Calculations on an O atom (bonded to 2 Hf at 1.90 to 1.97 Å with an angle of 132°; 2.3 Å from the defect's centre; 2.3 Å into the amorphous HfO2 from the electrode's outer plane) at a Ti vacancy (in the electrode's outer plane) in a stack of amorphous HfO2 between TiN(001) electrodes with r²SCAN ΔSCF (remark: atoms' shifts narrowly missed their lab check; one small model of the interface; the stack has a lower, rebuilt form) yield a XPS binding-energy shift of O 1s from the same atom's defect-free value of -0.65 eV.
With r²SCAN ΔSCF on r²SCAN+rVV10 geometries, we obtain for an O atom (in Cl2OV; bonded to V, and to Hf of the surface) of the adsorbed product of the step O-H* + VOCl3 → O-VOCl2* + HCl on hydroxylated m-HfO2(-111) with terminal and bridging OH coverages of 2.3 and 2.3 nm⁻² (surface coverage 0.76 nm⁻²) (remark: not checked against measurements; the product may have lower forms) an O 1s binding energy minus that of O bonded to V in gaseous VOCl3 of -2.68 eV, a ΔBE_initial(O 1s) vs. O bonded to V in VOCl3(g) of -1.25 eV and an O 1s BE shift due to final-state effects, referenced to O bound to V in VOCl3 vapor of -1.43 eV.
Calculations on a surface O atom (bonded to H and 2 La, and to Al of the adsorbate; donating an H bond to O; 0.2 Å above the adsorbate-free surface's top heavy atom) beside the adsorbed product of the step O-H* + AlEt3 → O-AlEt2* + C2H6 on hydroxylated (0001) slab of hexagonal La2O3 (OH coverage: 10.0 nm⁻²) (surface coverage 0.83 nm⁻²) with PBEsol ΔSCF on r²SCAN+rVV10 geometries (remark: its lab check passed, but had no case like this; one of several forms of this termination; the surface is metastable, as it has a lower form; the substrate's O line converged slowly; the product may have lower forms; a little less sure, as it converged slowly) yield an O 1s binding energy shift relative to the substrate peak of 2.71 eV.
With r²SCAN ΔSCF on HSE06 geometries, we obtain for an O atom (bonded to 3 Hf at 2.00 to 2.10 Å; 2.3 Å from the defect's centre; 3.2 Å into the amorphous HfO2 from the interface) at an O vacancy (charge +2; 5.5 Å into the amorphous HfO2 from the interface) in a stack of a-HfO2/a-In3GaZn2O8 stack (remark: atoms' shifts narrowly missed their lab check; one small model of the interface; includes a wider rearrangement of the stack; atoms move off their sites; not converged with the cell's size) a core-level shift (CLS) of O 1s from its mean binding energy inside the pristine (defect-free) amorphous HfO2 of 0.29 eV.
Calculations on the oxygen-hafnium pair (O_{i}–Hf_{Y}) in cubic yttrium oxide (charge +1, on the Y site with 6 O at 2.25 to 2.33 Å, atom: O with 1 O at 1.49 Å, 1 Hf at 2.13 Å and 2 Y at 2.28 to 2.45 Å, part of the defect) with HSE06 ΔSCF on r²SCAN geometries (remark: such values missed their lab check) yield an O 1s BE shift vs. pristine crystal of 3.42 eV.
Calculations on an O atom (bonded to 2 Si at 1.62 to 1.65 Å with an angle of 129°; 1.5 Å from the defect's centre; 1.9 Å into the amorphous SiO2 from the interface) at a regular Si-Si bond with added 2 H (charge 0; 1.2 Å into the amorphous SiO2 from the interface) in a stack of (001)Si/SiO2 structure with PBEsol ΔSCF on HSE06 geometries (remark: atoms' shifts narrowly missed their lab check; one small model of the interface) yield a XPS binding-energy shift of O 1s from the same atom's defect-free value of 0.01 eV, an initial-state contribution to the O 1s core-level shift relative to the same atom without the defect of -0.12 eV and an O 1s ΔBE, final-state part (with defect minus without, same atom) of 0.13 eV.
Calculations on an O atom (neighbours Ga at 1.88 Å (which has 5 O), Ga at 1.91 Å (4 O), Ga at 2.00 Å (4 O); 2.5 Å from the defect) at interstitial H (charge -1; as H on metal; nearest metals Ga at 1.6 Å, Ga at 2.3 Å, Ga at 2.4 Å, Ga at 2.8 Å and Ga at 3.0 Å) in amorphous In-Ga-O with In:Ga = 1:5 with r²SCAN ΔSCF (remark: not checked against measurements; a learned potential made the glass; usually not the lowest form at this charge; without the cell's charged background, about 0.2 eV higher per unit of positive charge) yield an O 1s chemical shift in binding energy, referenced to the average of all O sites in the defect-free film of -0.49 eV.
With PBEsol ΔSCF on r²SCAN geometries, we obtain for an O atom (bonded to 3 Hf at 2.06 to 2.08 Å; 2.5 Å from the defect's centre; 3.5 Å into the monoclinic HfO2(010) from the electrode's outer plane) at an O vacancy (4.0 Å into the monoclinic HfO2(010) from the electrode's outer plane) in a stack of monoclinic-phase HfO2(010) between two Mo(110) electrodes (remark: atoms' shifts narrowly missed their lab check; one small model of the interface) a XPS binding-energy shift of O 1s from the same atom's defect-free value of -0.05 eV, an initial-state contribution to the O 1s core-level shift relative to the same atom without the defect of 0.07 eV and an O 1s ΔBE, final-state part (with defect minus without, same atom) of -0.12 eV.
Calculations on an O atom (neighbours Ga at 1.85 Å (which has 4 O), Zn at 1.93 Å (4 O), In at 2.12 Å (4 O); 2.63 Å from the defect) at an O vacancy (charge +2; the missing O was bonded to 2 Ga; nearest metals Ga at 1.6 Å, Ga at 2.7 Å, Zn at 2.8 Å, Ga at 3.1 Å and In at 3.5 Å) in amorphous InGaZnO_x (In/Ga/Zn molar ratio 1/3/2) with HSE06 ΔSCF on r²SCAN geometries (remark: not checked against measurements; a learned potential made the glass; includes a lasting rearrangement of the glass; without the cell's charged background, about 0.2 eV higher per unit of positive charge) yield an O 1s chemical shift in binding energy, referenced to the average of all O sites in the defect-free film of 0.04 eV.
Calculations on an O atom (neighbours Zn at 1.99 Å (which has 5 O), In at 2.18 Å (5 O), In at 2.24 Å (5 O), In at 2.26 Å (6 O)) in amorphous InGaZnO_x (In/Ga/Zn molar ratio 2/1/2) (sample 6, generated by quenching, no defect introduced) with LAK ΔSCF on r²SCAN geometries (remark: not checked against measurements; a learned potential made the glass) yield an O 1s chemical shift in binding energy, referenced to the average of all O sites in the defect-free film of -0.11 eV.
With r²SCAN ΔSCF on HSE06 geometries, we obtain for an O atom (bonded to 1 H at 1.00 Å, 1 C at 1.49 Å and 1 Si at 1.90 Å; bonded to the added H; 0.6 Å into the amorphous SiO2 from the interface) at an O vacancy with added H (charge +1; 0.7 Å into the amorphous SiO2 from the interface) in a stack of SiO2 on (11-20) 4H-SiC (remark: atoms' shifts narrowly missed their lab check; one small model of the interface; the passivant doesn't stay bonded at the defect) a XPS binding-energy shift of O 1s from the same atom's defect-free value of 2.99 eV.
With r²SCAN ΔSCF on r²SCAN+rVV10 geometries, we obtain for an O atom (in C4H10AlO; bonded to C and Al; accepting an H bond from O) of the adsorbed product of the step O-H* + AlMe2(OiPr) → O-AlMe(OiPr)* + CH4 on hydroxylated ZnO(10-10) surface of wurtzite with 3.0 terminal OH, 3.0 bridging OH and 3.0 H2O molecules per nm² (surface coverage 0.75 nm⁻²) (remark: not checked against measurements; the product may have lower forms) an O 1s BE shift (ref. O bound to C and Al in DMAI vapor) of -0.98 eV, an initial-state part of the O 1s shift (relative to O bonded to C and Al in gaseous AlMe2(OiPr)) of 0.09 eV and a final-state (screening) part of the O 1s shift (relative to O bonded to C and Al in gaseous AlMe2(OiPr)) of -1.07 eV.
Calculations on an O atom (neighbours In at 2.10 Å (which has 5 O), In at 2.15 Å (5 O), In at 2.17 Å (6 O), In at 2.18 Å (6 O)) in a-In2O3 (sample 6, generated by quenching, no defect introduced) with LAK ΔSCF on r²SCAN geometries (remark: not checked against measurements; a learned potential made the glass) yield an O 1s chemical shift in binding energy, referenced to the average of all O sites in the defect-free film of 0.35 eV.
Calculations on an O atom (bonded to 1 H at 0.98 Å, 1 Si at 1.64 Å and 1 Hf at 2.30 Å; bonded to the added H; 0.7 Å into the amorphous SiO2 from the interface) at an O vacancy with added H (charge +3; 1.4 Å into the amorphous SiO2 from the interface) in a stack of amorphous SiO2 with an orthorhombic Hf0.5Zr0.5O2(100) overlayer with r²SCAN ΔSCF on HSE06 geometries (remark: atoms' shifts narrowly missed their lab check; one small model of the interface; the alloy is an ordered stand-in; includes a wider rearrangement of the stack; atoms move off their sites; the passivant doesn't stay bonded at the defect; includes this model's interface dipole) yield an O 1s core-level shift vs. the average line in pristine orthorhombic Hf0.5Zr0.5O2 of 3.36 eV.
Calculations on P on Si's site next to interstitial H in ZrSiO4 [I41/amd] (charge -2, atom: O with 2 Zr at 1.93 to 2.04 Å, 2.1 Å from the defect) with HSE06 ΔSCF on r²SCAN geometries (remark: such values missed their lab check) yield an O 1s BE shift vs. pristine crystal of -2.74 eV.
With LAK ΔSCF on r²SCAN geometries, we obtain for an O atom (of a hydroxyl; neighbours Zn at 1.92 Å (which has 4 O), In at 2.18 Å (7 O), In at 2.57 Å (6 O); H at 0.993 Å; 0.99 Å from the defect) at an O vacancy holding two H (charge +2; as one H on metal and a hydroxyl; the missing O was bonded to 1 In and 2 Zn; nearest metals Zn at 1.9 Å, Zn at 2.0 Å, In at 2.1 Å, In at 3.3 Å and Ga at 3.4 Å) in amorphous InGaZnO_x (In/Ga/Zn molar ratio 3/1/2) (remark: a learned potential made the glass; without the cell's charged background, about 0.2 eV higher per unit of positive charge) an O 1s chemical shift in binding energy, referenced to the average of all O sites in the defect-free film of 1.40 eV.
With r²SCAN ΔSCF on HSE06 geometries, we obtain for an O atom (bonded to 1 Ga at 1.97 Å and 2 In at 2.10 to 2.11 Å; 2.4 Å from the defect's centre; 1.4 Å into the amorphous InGaZnO4 from the interface) at an O vacancy (charge +2; 2.2 Å into the amorphous InGaZnO4 from the interface) in a stack of a-SiO2/a-InGaZnO4 stack (remark: atoms' shifts narrowly missed their lab check; one small model of the interface; includes a wider rearrangement of the stack; an unsure alignment; the defect has rebonded away from its first site) a core-level shift (CLS) of O 1s from its mean binding energy inside the pristine (defect-free) amorphous InGaZnO4 of 0.39 eV.
With r²SCAN ΔSCF, we obtain for Mg on Al's site next to interstitial H in rhombohedral LaAlO3 [R-3c] (charge -2, atom: O with 1 Al at 1.83 Å, 1 Mg at 2.06 Å and 4 La at 2.30 to 3.13 Å, 2.0 Å from the defect) (remark: such values missed their lab check) an O 1s BE shift vs. pristine crystal of -1.03 eV, an initial-state O 1s binding-energy shift with respect to the pristine crystal of -0.89 eV and a final-state contribution to the O 1s core-level shift relative to the perfect crystal of -0.14 eV.
Calculations on an O atom (bonded to 3 Si at 1.77 to 1.93 Å; 2.6 Å from the defect's centre; 0.6 Å into the Si from the interface) at interstitial H (charge +1; 0.1 Å into the Si from the interface) in a stack of Si4O5N2 on Si(001) with PBEsol ΔSCF on HSE06 geometries (remark: atoms' shifts narrowly missed their lab check; one small model of the interface; includes a wider rearrangement of the stack; atoms move off their sites) yield a XPS binding-energy shift of O 1s from the same atom's defect-free value of 1.60 eV, an initial-state contribution to the O 1s core-level shift relative to the same atom without the defect of 2.19 eV and an O 1s ΔBE, final-state part (with defect minus without, same atom) of -0.59 eV.
Calculations on an O atom (bonded to 3 Al at 1.78 to 1.92 Å; 2.5 Å from the defect's centre; 3.7 Å into the amorphous Al2O3 from the electrode's outer plane) at an O vacancy (1.4 Å outside the electrode's outer plane) in a stack of amorphous Al2O3 between W(110) electrodes with 6.2 more O per nm² with r²SCAN ΔSCF (remark: atoms' shifts narrowly missed their lab check; one small model of the interface; the stack has a lower, rebuilt form; the shift's zero is unsure by a few tenths of an eV) yield an O 1s CLS vs. the mean BE 3–5.5 Å from the metal in defect-free a-Al2O3 of -0.05 eV.
With HSE06 ΔSCF, we obtain for an O atom (bonded to 3 Al at 1.77 to 1.85 Å; 2.7 Å from the defect's centre; 2.4 Å into the amorphous Al2O3 from the interface) at an O vacancy (charge -1; spin moment 1 μB; at the interface) in a stack of amorphous Al2O3 with an orthorhombic Hf0.5Zr0.5O2(100) overlayer (remark: atoms' shifts narrowly missed their lab check; one small model of the interface; the alloy is an ordered stand-in; the mean of any spin-split line) a XPS binding-energy shift of O 1s from the same atom's defect-free value of -0.39 eV.
Calculations on an O atom (bonded to 2 Al at 1.78 to 1.81 Å and 1 In at 2.15 Å; 4.8 Å from the defect's centre; 1.2 Å into the amorphous Al2O3 from the interface) at an In dangling bond (backed by two P and one O) (charge +1; 0.9 Å into the InP from the interface) in a stack of Al2O3 on indium-terminated (001) InP with r²SCAN ΔSCF on HSE06 geometries (remark: atoms' shifts narrowly missed their lab check; one small model of the interface; includes a wider rearrangement of the stack) yield a core-level shift (CLS) of O 1s from its mean binding energy inside the pristine (defect-free) amorphous Al2O3 of 0.39 eV.
Calculations on an O atom (bonded to H and C; donating an H bond to O) of intact adsorbed hexafluoroacetylacetone (enol) on bare Pt(111) (coverage 0.94 per nm²) with PBEsol ΔSCF on r²SCAN+rVV10 geometries (remark: not checked against measurements) yield a core-level O 1s binding-energy shift (relative to O bonded to H and C in gaseous Hhfac, after adding the adsorbate-free surface's work function) of -2.56 eV.
Calculations on an O atom (of a hydroxyl; neighbours Ga at 1.91 Å (which has 3 O), Ga at 2.00 Å (5 O); H at 0.963 Å; 0.96 Å from the defect) at interstitial H (charge -1; as a hydroxyl; nearest metals Ga at 2.5 Å, Ga at 2.6 Å, Ga at 3.1 Å, Ga at 3.1 Å and Ga at 3.2 Å) in a-Ga2O3 with r²SCAN ΔSCF (remark: a learned potential made the glass; metals trap two of the electrons; includes a lasting rearrangement of the glass; without the cell's charged background, about 0.2 eV higher per unit of positive charge) yield an O 1s chemical shift in binding energy, referenced to the average of all O sites in the defect-free film of 0.39 eV.
With HSE06 ΔSCF, we obtain for an O atom (bonded to 1 B at 1.35 Å and 1 Si at 1.60 Å with an angle of 151°; bonded to the added B; 4.2 Å into the amorphous SiO2 from the interface) at a Si dangling bond (backed by three O) with B in place of the Si (charge 0; 4.1 Å into the amorphous SiO2 from the interface) in a stack of SiO2/Si0.75Ge0.25(110) system with the in-plane lattice parameter fixed to that of Si (remark: atoms' shifts narrowly missed their lab check; one small model of the interface) a core-level shift (CLS) of O 1s from its mean binding energy inside the pristine (defect-free) amorphous SiO2 of 0.02 eV.
Calculations on an O atom (bonded to 1 Si at 1.70 Å and 2 Al at 1.90 to 1.96 Å; 2.7 Å from the defect's centre; 0.8 Å into the amorphous Al2O3 from the interface at the Si face (0001) of 4H-SiC) at interstitial H (charge -1; 2.8 Å into the amorphous Al2O3 from the interface at the Si face (0001) of 4H-SiC) in a stack of Al2O3 on (0001) 4H-SiC with HSE06 ΔSCF (remark: atoms' shifts narrowly missed their lab check; one small model of the interface; includes a wider rearrangement of the stack; atoms move off their sites) yield a XPS binding-energy shift of O 1s from the same atom's defect-free value of 1.29 eV.
Calculations on an O atom (in a molecule with no bond to the surface; bonded to C and Si; accepting an H bond from O; one of 2 alike) of intact adsorbed SiMe2(OMe)2 on OH-terminated α-cristobalite SiO2(101) bearing 4.9 single Si–OH groups per square nanometer (surface coverage 0.61 nm⁻²) with PBEsol ΔSCF on r²SCAN+rVV10 geometries (remark: not checked against measurements) yield a core-level O 1s binding-energy shift (relative to O bonded to C and Si in gaseous SiMe2(OMe)2) of 0.44 eV.
With r²SCAN ΔSCF on HSE06 geometries, we obtain for an O atom (bonded to 3 Hf at 2.04 to 2.11 Å; 3.1 Å from the defect's centre; 2.1 Å into the amorphous HfO2 from the interface) at interstitial H (charge -1; 5.2 Å into the amorphous HfO2 from the interface) in a stack of a-HfO2/a-SiO2 stack (remark: atoms' shifts narrowly missed their lab check; one small model of the interface; includes a wider rearrangement of the stack) a core-level shift (CLS) of O 1s from its mean binding energy inside the pristine (defect-free) amorphous HfO2 of -0.26 eV.
Calculations on an O atom (neighbours In at 2.08 Å (which has 5 O), In at 2.09 Å (5 O), Zn at 2.13 Å (3 O), In at 2.45 Å (6 O); 3.12 Å from the defect) at an O vacancy holding two H (charge 0; as two H on metals; the missing O was bonded to 2 In and 2 Zn; nearest metals In at 2.1 Å, Zn at 2.3 Å, In at 2.4 Å, Zn at 2.6 Å and Zn at 3.7 Å) in amorphous InGaZnO_x (In/Ga/Zn molar ratio 5/1/3) with HSE06 ΔSCF on r²SCAN geometries (remark: not checked against measurements; a learned potential made the glass) yield an O 1s chemical shift in binding energy, referenced to the average of all O sites in the defect-free film of 0.27 eV.
With r²SCAN ΔSCF, we obtain for the tin-oxygen pair (SnC–OC) in carbon [Fd-3m, #227] (charge +2, atom: O with 3 C at 1.61 to 1.63 Å and 1 Sn at 1.93 Å, part of the defect) (remark: such values missed their lab check; one k-point can split like atoms by about 0.3 eV; less sure, as charge may have moved towards the hole) an O 1s core-level shift with respect to the oxygen interstitial in the 0 charge state of 4.09 eV and a final-state relaxation contribution to the O 1s BE shift (reference: O interstitial at charge 0) of -1.92 eV.
With HSE06 ΔSCF on r²SCAN geometries, we obtain for an O atom (of a hydroxyl; neighbours In at 2.16 Å (which has 5 O), In at 2.29 Å (6 O), In at 2.46 Å (6 O); H at 0.972 Å; 0.97 Å from the defect) at interstitial H (charge +1; as a hydroxyl; nearest metals In at 2.7 Å, In at 2.7 Å, In at 2.7 Å, In at 3.2 Å and In at 3.2 Å) in amorphous In-Ga-Zn oxide (In:Ga:Zn = 10:1:1) (remark: a learned potential made the glass; the structure isn't a minimum in HSE06; without the cell's charged background, about 0.2 eV higher per unit of positive charge) an O 1s chemical shift in binding energy, referenced to the average of all O sites in the defect-free film of 1.61 eV.
Calculations on the scandium-scandium pair (ScHf–ScHf) in HZO [Pc, #7] (polar orthorhombic phase, Hf and Zr in alternate (001) planes, charge 0, atom: O with 1 O at 1.49 Å, 2 Sc at 2.19 to 2.26 Å and 1 Zr at 2.36 Å, 2.2 Å from the defect) with PBEsol ΔSCF on r²SCAN geometries (remark: such values missed their lab check) yield an O 1s BE shift referenced to the same crystallographic site in the pristine host of 2.43 eV and an O 1s BE shift referenced to the mean over O sites in the pristine host of 2.20 eV.